Computed values

Within r2SCAN+D3(BJ)-ATM, Bi₂Ga₂Pt₄Zr₃Hf (C2, monoclinic) is found to have a hole mass (harmonic mean over directions) of 0.424 m_e and an energy of mixing from Zr2Pt2GaBi and Hf2Pt2GaBi in the I-42d structure of -0.374 meV/atom.

the cesium potassium zinc antimonide Cs₂K₂ZnSb₂ (R3̄m, rhombohedral) was studied in DFT (LDA), where its hole mass (harmonic mean over directions) equals 1.285 m_e, its shear modulus (Hill average) equals 7.27 GPa, its Young's modulus (Hill average) equals 18.89 GPa, its elastic constant C11 equals 27.28 GPa, its elastic constant C12 equals 11.78 GPa and its elastic constant C13 equals 6.21 GPa.

Within rVV10, a 2D form of indium sulfide InS (R3̄m, rhombohedral) (2 layers) is found to have a hole mass (harmonic mean over directions) of 2.730 m_e.

the indium gallium aluminum antimonide InGaAl₃Sb₅ (Imm2, orthorhombic) was studied in DFT-r2SCAN, where its hole mass (harmonic mean over directions) equals 0.150 m_e.

HgAg₂SiS₃Te (Cm, monoclinic) was studied in DFT-r2SCAN, where its hole mass (harmonic mean over directions) equals 0.743 m_e.

Within N12, the hafnium platinum selenide Hf₃PtSe₈ (C2/m, monoclinic) is found to have a hole mass (harmonic mean over directions) of 0.359 m_e.

Ga₃In₃SeTe₅ (Cm, monoclinic) was studied in rVV10 (remark: doubtful: the gap is so narrow that the bands may be inverted), where its hole mass (harmonic mean over directions) equals 0.146 m_e.

ZrAg₃NaSe₂S₂ (Cmm2, orthorhombic) was studied in DFT-r2SCAN, where its hole mass (harmonic mean over directions) equals 0.701 m_e, its shear modulus (Hill average) equals 11.73 GPa, its Young's modulus (Hill average) equals 31.45 GPa, its energy of mixing from NaAg3ZrSe4 and NaAg3ZrS4 in the P-43m structure equals -1.912 meV/atom, its Poisson's ratio (Hill average) equals 0.340 and its longitudinal speed of sound in a polycrystal equals 3.249 km/s.

Within DFT-r2SCAN, the lithium silver chloride LiAg₃Cl₄ (I4̄2m, tetragonal) is found to have a hole mass (harmonic mean over directions) of 1.785 m_e and a median energy of the optical transitions of 8.987 eV.

Within DFT-PBEsol, the sodium nickel selenide Na₂NiSe₂ (Cmc2₁, orthorhombic) is found to have a hole mass (harmonic mean over directions) of 1.817 m_e, a shear modulus (Hill average) of 15.11 GPa, a Young's modulus (Hill average) of 39.95 GPa, a highest zone-centre vibration of the computed cell of 292.8 cm⁻¹, a Poisson's ratio (Hill average) of 0.323 and a longitudinal speed of sound in a polycrystal of 3.719 km/s.

Within TASK, the beryllium copper silver chloride BeCuAgCl₄ (I4̄, tetragonal) (remark: doubtful) is found to have a hole mass (harmonic mean over directions) of 3.688 m_e.

Sn₂BO₃Br (P321, trigonal) was studied in DFT-HSE06, where its hole mass (harmonic mean over directions) equals 0.977 m_e.

Hf₃S₄Se₂ (P31m, trigonal) was studied in rVV10, where its hole mass (harmonic mean over directions) equals 0.634 m_e, its shear modulus (Hill average) equals 24.32 GPa, its Young's modulus (Hill average) equals 60.08 GPa, its elastic constant C11 equals 128.2 GPa and its elastic constant C12 equals 25.89 GPa.

Y3LuSc4In2N10 (C2) was studied in DFT-PBEsol, where its hole mass (harmonic mean over directions) equals 0.433 m_e and its energy of mixing from Y2Sc2InN5 and Lu2Sc2InN5 in the C2 structure equals 4.794 meV/atom.

Ba2CN2Br2 (C2/m) was studied in HSEsol (remark: doubtful), where its hole mass (harmonic mean over directions) equals 2.124 m_e.

A 2D form of Li₂TeCl₆ (P3̄1m, trigonal) (1 layer) was studied in r2SCAN+D3(BJ), where its hole mass (harmonic mean over directions) equals 2.909 m_e.

Within DFT-PBEsol, the barium titanium vanadium oxide BaTiV₂O₈ (P3̄m1, trigonal) (remark: doubtful) is found to have a hole mass (harmonic mean over directions) of 2.167 m_e.

Within r2SCAN+D3(BJ), the hafnium titanium sulfide HfTiS₄ (C2/m, monoclinic) is found to have a hole mass (harmonic mean over directions) of 0.647 m_e.

Ca₃Sr₃As₄P₂ (P6̄2m, hexagonal) was studied in DFT-r2SCAN, where its hole mass (harmonic mean over directions) equals 0.537 m_e and its energy of mixing from Ca3As2P and Sr3As2P in the P-62m structure equals 11.45 meV/atom.

Rb₂TeBr₂Cl₂I₂ (C2/m, monoclinic) was studied in DFT-HSE06, where its hole mass (harmonic mean over directions) equals 1.263 m_e and its energy of mixing from Rb2TeBr4I2 and Rb2TeCl4I2 in the I4/m structure equals 0.521 meV/atom.

Within mBEEF, MgV2O6 (C2/m) is found to have a hole mass (harmonic mean over directions) of 3.392 m_e.

ZrSnSe4 (Cmc21) was studied in GLLB-SC, where its hole mass (harmonic mean over directions) equals 0.499 m_e.

the lanthanum yttrium oxide LaY₃O₆ (Cm, monoclinic) was studied in DFT-HSE06 (remark: doubtful), where its hole mass (harmonic mean over directions) equals 1.127 m_e.

Li₄OBrCl (Cmcm, orthorhombic) was studied in DFT-PBEsol (remark: doubtful), where its hole mass (harmonic mean over directions) equals 1.649 m_e.

the bismuth tungsten oxide Bi₂WO₆ (C2/m, monoclinic) was studied in DFT-r2SCAN (remark: doubtful), where its hole mass (harmonic mean over directions) equals 1.985 m_e.

A 2D form of GaInSTe (R3m, rhombohedral) (2 layers) was studied in rVV10, where its hole mass (harmonic mean over directions) equals 1.858 m_e.

Within MS2, Mg₅S₃Te₂ (Immm, orthorhombic) is found to have a hole mass (harmonic mean over directions) of 0.398 m_e.

the copper oxide Cu₂O₃ (Fdd2, orthorhombic) was studied in DFT-r2SCAN (remark: doubtful), where its hole mass (harmonic mean over directions) equals 6.917 m_e.

TaYN₂O (Pmc2₁, orthorhombic) was studied in optB86b-vdW, where its hole mass (harmonic mean over directions) equals 0.913 m_e.

SbNSe (P2₁/c, monoclinic) was studied in TASK (remark: doubtful), where its hole mass (harmonic mean over directions) equals 0.308 m_e.

RbK₃Cl₈F₄ (I4/mmm, tetragonal) was studied in DFT-PBEsol (remark: doubtful), where its hole mass (harmonic mean over directions) equals 2.120 m_e.

SrAs2Se2S2 (P1) was studied in DFT-r2SCAN (remark: doubtful), where its hole mass (harmonic mean over directions) equals 1.299 m_e.